First-principles data

Q: What does vdW-DF3-opt2 give for tetragonal Na<sub>3</sub>WO<sub>4</sub>Cl (space group P4/nmm, No. 129)?
A: The calculated smallest direct gap is 4.60 eV.

Task: estimate the G0W0@PBE result for monoclinic Pb<sub>2</sub>Nb<sub>2</sub>O<sub>3</sub>(SeO<sub>3</sub>)<sub>4</sub> (space group C2/c, No. 15) (using the r²SCAN-relaxed structure).
Answer: calculated smallest direct gap 4.59 eV